Simulation summary

compound	system	theory	remark	result
amorphous SiO$_{2}$ surface with an OH density of 4.1 nm⁻²	reaction O-H* + HfCp(NMe2)3 → O-Hf(C5H5)(NMe2)2* + HNMe2 (HfCp(NMe2)3 = (cyclopentadienyl)tris(dimethylamido)hafnium) at a full inhibitor layer of pivalic acid (bound by tBuCOOH + OH* → C5H9O2* + H2O; 2.8 per nm²), less one molecule per cell,, 10 Pa gas pressure, 1.45 nm² cell	transition-state theory on rev-vdW-DF2//r²SCAN+rVV10	not checked against measurements; an unconfirmed saddle; one patch of a glass that a learned potential made; the slab has a lower form; with estimated vibrations	Arrhenius activation energy for reaction from the adsorbed state (250 °C) 0.90 eV; log10 of the forward rate constant from the adsorbed state (s⁻¹) at 250 °C 1.9; log10 k$_{r}$ (reverse reaction, k$_{r}$ in s⁻¹) at 250 °C 12.5; log10 of the reactive uptake coefficient at 250 °C -9.5
non-crystalline Si$_{3}$N$_{4}$ with 4.3 surface NH$_{2}$ and 4.3 surface NH per square nanometer	reaction PH3 → PH2* + H* (with the H going to the surface's N, opening one of the surface's Si-N bonds), 10 Pa gas pressure, 1.16 nm² cell	transition-state theory on optB88-vdW//r²SCAN+rVV10	r2SCAN+rVV10 missed its lab check on sticking probabilities; an unconfirmed saddle; its edge-sharing tetrahedra may be unusually reactive; one patch of a glass that a learned potential made; the saddle may be that of another motion; the slab has a lower form; with estimated vibrations	Arrhenius activation energy for reaction from the adsorbed state (250 °C) 1.09 eV; log10 of the forward rate constant from the adsorbed state (s⁻¹) at 250 °C 0.5; log10 k$_{r}$ (reverse reaction, k$_{r}$ in s⁻¹) at 250 °C 5.2; log10 of the one-way (forward) rate per site in s⁻¹ at 250 °C, with no reverse reaction -7.1